Calculated properties

formula  symmetry  theory  remark  formation energy [eV/atom]
BaLaAuS$_{3}$  Cmcm, No. 63  SevenNet-l3i5 (machine-learned potential)  -  -1.63
BiSbV$_{2}$O$_{8}$  P2, No. 3  r2SCAN  -  -2.06
PdGeS$_{2}$Se  C2/m, No. 12  r2SCAN  doubtful: it includes the strain energy of another functional's geometry  -0.42
NbP$_{2}$  C2/m, No. 12  r2SCAN  -  -0.77
In2B4P3Sb3  P3m1  HSE06  -  0.15
TaNSe  C2/m  BLYP  doubtful: it includes the strain energy of another functional's geometry  -0.76
BiInO$_{3}$  R3c, No. 161  HSE06  doubtful: it includes the strain energy of another functional's geometry  -1.38
Li2Ga2S3Se  C2  LDA  -  -1.07